tetragonal ZnBeTe2 in I-42d; PBEsol; enthalpy of formation: -0.37 eV atom⁻¹
hexagonal AlV3Nb2 in P63/mmc; r2SCAN; enthalpy of formation: -0.17 eV atom⁻¹
hexagonal Ti3Zr3SiAs2 in P-62m; r2SCAN; enthalpy of formation: -1.06 eV atom⁻¹
hexagonal Ga2Cu3Y in P63/mmc; r2SCAN; enthalpy of formation: -0.37 eV atom⁻¹
rhombohedral WTa2HfC4 in R3m; PBEsol; enthalpy of formation: -0.59 eV atom⁻¹
Mg3Zn5O8 in Pm; AM05; enthalpy of formation: -1.96 eV atom⁻¹
rhombohedral Bi3Se4 in R-3m, atomically thin sheet, 1L; PET-OMat-S (machine-learned potential) (remark: doubtful: it includes the strain energy of another functional's geometry); enthalpy of formation: -0.30 eV atom⁻¹
SnGeTe4 in I-4; r2SCAN (remark: doubtful: it relaxed to a cell whose proportions differ from the given one's by over 8%); enthalpy of formation: -0.10 eV atom⁻¹